DFT results

At the r2SCAN+rVV10 level, HgSb2 (P-3m1) shows a shear modulus μ of 17.0 GPa, a Young's modulus (Y) of 43.6 GPa, a transverse contraction ratio of 0.28, a density ρ of 8.61 g/cc, a bulk modulus (K) of 32.7 GPa and a universal anisotropy index A^U of 2.6.
According to r2SCAN+rVV10, Eu2(C4O4)2(C2O4)·4H2O (P21/c) has a shear modulus μ of 16.1 GPa, a Young's modulus (Y) of 40.2 GPa, a transverse contraction ratio of 0.24, a density ρ of 2.85 g/cc, a bulk modulus (K) of 24.9 GPa and a universal anisotropy index A^U of 1.8.